First-principles data

| Crystal | System | Theory | Remark | XPS chemical shift of In 3d5/2 referenced to In bound to 3 C in gaseous In(CH3)3 [eV] | Initial-state component of the In 3d5/2 CLS relative to In bonded to 3 C in gaseous TMIn [eV] | ΔE_FS, final-state In 3d5/2 shift relative to In with 3 C neighbours in free In(CH3)3 [eV] |
|---|---|---|---|---|---|---|
| α-cristobalite SiO2(101) surface with 4.9 single silanol groups per nm² | In atom (in CH2In; bonded to C, and to 2 O of the surface) of the adsorbed product of the step O-InMe2* → O-In(CH2)* + CH4 (earlier: InMe3 binds at O-H and loses Me as CH4), adsorbate coverage of 0.61 per nm² | r2SCAN ΔSCF on r2SCAN+rVV10 geometries | not checked against measurements; the product may have lower forms | 0.44 | 1.12 | -0.68 |